Computed values

At the DFT-PBEsol level, γ''-NbNi3 (I4/mmm) (r2SCAN structure) shows a product ρλ of resistivity and mean free path (constant mean free path, along a) of 11.7 ×10⁻¹⁶ Ω m², a product ρλ of resistivity and mean free path (constant mean free path, along c) of 18.6 ×10⁻¹⁶ Ω m² and a product ρλ of resistivity and mean free path (constant mean free path, from the conductivity's mean over directions) of 13.4 ×10⁻¹⁶ Ω m².

At the LAK level, intermetallic Pt2ZrIn (Fm-3m) (cell and coordinates from the r²SCAN meta-GGA) (remark: the lattice has imaginary phonons at 295 K in one or more functionals) shows a product ρλ of resistivity and mean free path (constant mean free path) of 9.95 ×10⁻¹⁶ Ω m².

According to LAK, CaF2-type CoSi2 (remark: not checked against measurements) has a product ρλ of resistivity and mean free path (constant mean free path) of 9.40 ×10⁻¹⁶ Ω m².

At the r2SCAN+SOC level, CuAu-type InMg (remark: not checked against measurements) shows a product ρλ of resistivity and mean free path (constant mean free path, along a) of 7.92 ×10⁻¹⁶ Ω m², a product ρλ of resistivity and mean free path (constant mean free path, along c) of 8.84 ×10⁻¹⁶ Ω m² and a product ρλ of resistivity and mean free path (constant mean free path, averaged over directions) of 8.21 ×10⁻¹⁶ Ω m².